formula, space group, method, electron deformation potential [eV]
Sr2Sn, Pnma, "strained cells' levels (r2SCAN, without spin-orbit coupling)", 2.3